## Li8Ca3MgF16 in Pmm2
r2SCAN meta-GGA results
C_V per unit volume at 298 K (r²SCAN, harmonic): 3.31 MJ/(m³·K)

## CuBO₂ in I4̄2d
r2SCAN meta-GGA results
C_V per unit volume at 298 K (r²SCAN, harmonic): 3.25 MJ/(m³·K)